According to DFT (r2SCAN), CaHfSiO5 (space group C2/c) has a cohesive energy with spin-orbit coupling of 6.84 eV/atom. According to DFT (r2SCAN), tetragonal Ca2Mg2GeSi (space group P4mm) (for T = 300 K) has a lattice thermal conductivity within one 100 nm grain (a) of 3.7 W/(m K), a lattice thermal conductivity within one 100 nm grain (b) of 3.7 W/(m K) and a lattice thermal conductivity within one 100 nm grain (c) of 2.6 W/(m K).